| Crystal | Symmetry | Case | Method | Remark | Result |
|---|---|---|---|---|---|
| Si-Si bond oxidation by H₂O₂ in water (silicon cluster model SiH₂(OH)-Si(SiH₃)₃) | - | 3 additional explicit water molecules, 1 M etchant, stepwise oxidation | ωB97M-V/SMD//B3LYP-D4 | this method missed its lab check | electronic energy of the reactant complex relative to the separated reactants -36.2 kJ/mol; electronic energy of the first transition state relative to the separated reactants (Si-O forms and H transfer) 11.2 kJ/mol; electronic energy of the second transition state relative to the separated reactants (2 H transfers) 10.0 kJ/mol; electronic energy of the second intermediate relative to the separated reactants (adduct) -23.9 kJ/mol; electronic energy of the third transition state relative to the separated reactants (Si-O forms, Si-Si breaks, O-O breaks and H transfer) 25.6 kJ/mol; electronic energy of the product complex relative to the separated reactants -546.4 kJ/mol |
| TaP (tantalum phosphide) | I4₁md, #109 | free-standing 0.41 nm diameter [110] nanowire, 4 atoms/cell, cell formula Ta₂P₂ | r2SCAN | not checked against measurements; magnetic here, unlike the bulk, perhaps spuriously | excess energy over the bulk crystal (0 K) 1.955 eV/atom; excess energy per nominal surface area (0 K) 2.05 J/m² |
| gas-phase dissociation AuBr3⁺ (rearranged) → AuBr2⁺ (rearranged) + Br | - | - | ωB97M-V//ωB97X-D3(BJ) | not checked against measurements; a ground state's spin is unsure | dissociation energy at 0 K 1.80 eV |
| a-InZnO (In:Zn = 1:5) | - | Zn atom (bonded to 4 O at 1.91 to 2.07 Å), quenched structure 2, no defects | HSE06 on r²SCAN geometries | such values missed their lab check; a learned potential made the glass | quadrupole coupling C_Q of ⁶⁷Zn 25.1 MHz |